Formula, Space group, Case, Functional, Remark, Result
Zr2TiGeO8, I-4, "Sb dopant on a Ge site, 1 in every 4 substituted", HSE06, -, substitution energy E_sub 3.39 eV
CaLa2Pd2, P4/mbm, -, HSE06, -, calculated energy gap 0.00 eV
SrHf14Si9, C2/m, dopant pair: middle, r²SCAN, -, d_min(Sr–Sr) 4.476 Å
ZnN6, C2, "F substituting for N (site 4 of 8), 8.33% F", optB86b-vdW, -, net spin magnetic moment per cell 2 Bohr magnetons; largest atomic spin magnetic moment 0.636 Bohr magnetons
Ga2AlN2As, P3m1, "Zn dopant on an Al site (3-fold site), 1 in every 6 substituted", r2SCAN+D4, -, substitution energy E_sub 0.50 eV
Ni4GeSi3, Pmn21, "(010) slab, film thickness 10.4 Å", LDA, doubtful: it includes the strain energy of another functional's geometry, γ_surf 2.64 J/m2
VCr2Mn, F-43m, -, r²SCAN, doubtful, lattice constant a 5.944 Å
TiAl12, Im-3, "(001) slab, film thickness 7.6 Å", r²SCAN, -, work function Φ 4.20 eV